DFT results

| compound | symmetry | system | theory | shear modulus [GPa] | E [GPa] |
|---|---|---|---|---|---|
| Cs₂ZnFeC₆N₆ | Fm3̄m, cubic | - | r²SCAN+rVV10 | 13 | 38 |
| Al₃OsReSi | P4/mmm, tetragonal | - | r2SCAN meta-GGA | 167.6 | 399 |
| VMn | Cmmm | - | r2SCAN meta-GGA | 79 | 188 |
| ZrTi5Be2N2 | Amm2 | - | r2SCAN meta-GGA | 108 | 263 |
| Sn₄Co₃Ta₅ | P4̄3m, cubic | - | r2SCAN meta-GGA | 39 | 108 |
| ScRbF₄ | Cmcm, orthorhombic | - | r²SCAN+rVV10 | 21 | 55 |
| RuMoB | P6̄2m, hexagonal | - | r2SCAN meta-GGA | 124 | 330 |
| Zr₂MgN₃ | Immm, orthorhombic | - | r2SCAN meta-GGA | 162 | 392 |
| CaLiN | P4₂/mmc, tetragonal | - | r2SCAN meta-GGA | 41.4 | 104 |
| Sn₂KP₂ | P6₃/mmc, hexagonal | - | r2SCAN meta-GGA | 17 | 44 |
| La2GdN3 | P-3m1 | - | r2SCAN meta-GGA | 82 | 205 |
| RbS | Pbam, orthorhombic | - | r²SCAN+rVV10 | 13 | 32 |
| GaMoCo₂ | Fm3̄m, cubic | - | r2SCAN meta-GGA | 91 | 240 |
| Tl2Cu2SnSe4 | Ccce | no spin | r²SCAN+rVV10 | 12 | 33 |
| K3Au3Bi2 | R-3m | - | r²SCAN+rVV10 | 12 | 30.9 |
| PbYb | P4/mmm, tetragonal | - | r2SCAN meta-GGA | 22.7 | 58 |